Calculated properties

Crystal & Space group & Case & Theory & Remark & Result & measured \\
\hline
Fe3Al3Si2 & P-1 & (10-1) surface & r²SCAN & - & r2SCAN E$_{ads}$(NH$_3$, molecular) -1.23 eV & - \\
AlMg$_2$SbO$_6$ & R$\bar{3}$, rhombohedral & - & r²SCAN & - & crystal density 4.80 g/cm³; atomization energy per atom 5.20 eV per atom & - \\
Pt$_4$U$_3$ & R$\bar{3}$, rhombohedral & - & r²SCAN & - & bulk modulus B 122 GPa & - \\
thallium(III) chloride (TlCl$_3$) & C2/m, monoclinic & - & r2SCAN+rVV10 & - & E$_{form}$ -0.94 eV per atom & formation enthalpy -315 kJ/mol (monoclinic, 298 K) \\
PbPd$_6$Mn & R$\bar{3}$m, rhombohedral & - & r²SCAN & - & E$_{form}$ -0.32 eV per atom & - \\
AlGa$_7$Li$_5$NaSb$_2$Te$_{12}$ & P1, triclinic & - & HSE & - & calculated bandgap energy 1.91 eV & - \\
Na2CuSbS4 & I-42m & - & r2SCAN+rVV10 & - & net magnetic moment μ 0.00 μ_B/atom & - \\
barium peroxide (BaO$_2$) & Pa$\bar{3}$, cubic & - & HSE & - & calculated bandgap energy 4.42 eV & - \\
GdBi15O16(SO3)8 & P1 & - & r²SCAN & the magnetic order is undecided & largest atom-resolved magnetic moment 6.89 μB; spontaneous magnetization 0.09 T; energy change from FM to the most stable non-FM ordering 0.0 meV per magnetic atom & - \\
AlGaSmLaO$_6$ & Pc, monoclinic & - & r²SCAN & - & bulk modulus B 191 GPa & - \\
Hf$_2$SrO$_5$ & Amm2, orthorhombic & - & a switching path (energies and Berry phases in r2SCAN) & - & ideal switching field 9.6 MV/cm & - \\
Ti8ON3 & C2/m & - & r²SCAN & - & net magnetic moment μ 0.00 μ_B/atom & - \\
Ca4Cu5Ag & C2/m & - & r²SCAN & - & E$_{form}$ -0.12 eV per atom & - \\
Zn5BeGa2Al10O24 & C2 & - & r²SCAN & - & average volume per atom 9.4 Å^3/atom & - \\
W$_5$Sc$_{11}$O$_{32}$ & P2, monoclinic & - & r2SCAN+U & - & calculated bandgap energy 0.77 eV & - \\
SnRh$_2$Ca$_2$ & P4/mbm, tetragonal & - & r²SCAN & - & rigidity modulus 27 GPa; Young's modulus E 74 GPa & - \\
In$_2$Pt$_3$Hf$_3$Sb & Imm2, orthorhombic & - & GGA-PBEsol & - & average volume per atom 21.1 Å^3/atom & - \\
ReW$_2$Si & P4/nmm, tetragonal & - & r²SCAN & - & net magnetic moment μ 0.00 μ_B/atom & - \\
magnesium chromate (MgCrO$_4$) & R$\bar{3}$c, rhombohedral & - & r2SCAN0 & - & E$_{form}$ -1.96 eV per atom & MgCrO4 (phase not stated): formation enthalpy -321.1 kcal/mol (298 K) \\
BiCu6Mg4SbO12 & P-31m & - & r2SCAN+rVV10 & - & net magnetic moment μ 0.00 μ_B/atom & - \\
antimony monoiodide (SbI) & C2/m, monoclinic & - & r2SCAN+rVV10 & - & bulk modulus B 16 GPa & - \\
Al$_2$Cd$_2$O$_5$ & Cc, monoclinic & gap: HSE06, wavelength: 589, thickness: 500 & r2SCAN with independent particles and HSE06's gap, where absorption reaches 1 per μm & 0.65 eV above the gap & optical absorption edge taken at α = 1 μm⁻¹ 3.50 eV & - \\
La$_{10}$C$_2$O$_3$N$_5$ & C2/m, monoclinic & (101) surface & r2SCAN+rVV10 & - & specific surface energy 0.91 J m-2 & - \\
CsAgHfTeS2 & P21/m & - & r²SCAN & - & crystal density 5.99 g/cm³; energy relative to competing phases 35 meV per atom; atomization energy per atom 4.30 eV per atom; Fermi-level density of states 0.08 per eV per atom & - \\